When Ba2OsCoO6 [Fm-3m] is calculated with DFT-r2SCAN (remark: not the ground state; doubtful: the cell isn't fully relaxed), the near-Fermi-level density of states (DOS, window half-width ≈ 0.2 eV) is 0.930 states/eV per atom, the spin polarisation near the Fermi level is 9.52 % and the max. atomic spin moment m<sub>s</sub> is 2.742 μB. We ran OFR2 on Ca2CuAgNiO2S2 [I-4m2] and found that its near-Fermi-level density of states (DOS, window half-width ≈ 0.2 eV) is 0.367 states/eV per atom, its spin polarisation near the Fermi level is -61.18 % and its max. atomic spin moment m<sub>s</sub> is 0.283 μB. When B2 PdAl [Pm-3m] (+1.6% biaxial strain in the (001) plane) is calculated with DFT (LDA), the near-Fermi-level density of states (DOS, window half-width ≈ 0.2 eV) is 0.315 states/eV per atom and the average Fermi velocity is 10.40 10⁵ m/s. We ran WC on MoNi<sub>7</sub> [No. 187] ((0001) plane strained biaxially by +1%) and found that its near-Fermi-level density of states (DOS, window half-width ≈ 0.2 eV) is 1.187 states/eV per atom.